Calculated properties

Calculations on rhombohedral Zn2Hg2CdSe5 [R3m, no. 160] with DFT-r2SCAN (remark: doubtful: the gap is so narrow that the bands may be inverted) yield an electron effective mass of 0.04 m₀.
With TASK, we obtain for orthorhombic Pb2Hg2SSeTe2 [Cmm2, no. 35] an electron effective mass of 0.24 m₀.
With LAK, we obtain for trigonal SnGeSi4 [P3m1, no. 156] an electron effective mass of 0.30 m₀.
With TASK, we obtain for ZnMg3SeTe2S [Pm] an electron effective mass of 0.29 m₀.
Calculations on Ba4O3F2 [C2/m] with r2SCAN+D4 (remark: doubtful) yield an electron effective mass of 0.58 m₀.
With DFT (LDA), we obtain for trigonal LaRbSe2 [P-3m1, no. 164] an electron effective mass of 0.77 m₀.
With r2SCAN+D3(BJ), we obtain for rhombohedral InGaKCsCl6 [R3, no. 146] an electron effective mass of 0.41 m₀.
Calculations on monoclinic Tl3TeBr [C2/m, no. 12] with r2SCAN+SOC yield an electron effective mass of 0.39 m₀.
Calculations on monoclinic CoC2N2SeS [Cm, no. 8] with DFT-r2SCAN yield an electron effective mass of 2.42 m₀.
Calculations on Ag2CuTaTe4 [P-42m] with r2SCAN+D3(BJ)-ATM yield an electron effective mass of 1.01 m₀.
Calculations on monoclinic BiSbSTeSe [Cm, no. 8] with rVV10 (remark: doubtful: the gap is so narrow that the bands may be inverted) yield an electron effective mass of 0.29 m₀.
Calculations on rhombohedral InCaSrNaBr6 [R3, no. 146] with DFT (LDA) (remark: doubtful: it relaxed to a cell whose proportions differ from the given one's by over 8%) yield an electron effective mass of 0.91 m₀.
Calculations on trigonal Al2Mg2S2Se3 [P-3m1, no. 164] with MGGAC yield an electron effective mass of 0.42 m₀.
Calculations on cubic HfAg3NaS4 [P-43m, no. 215] with optB88-vdW yield an electron effective mass of 0.31 m₀.
With PBEsol+D3, we obtain for tetragonal MgGa2Se4 (magnesium gallium selenide) [P-42m, no. 111] an electron effective mass of 0.15 m₀.
Calculations on RbCuAg2TeSe [Cm] with DFT-r2SCAN yield an electron effective mass of 0.46 m₀.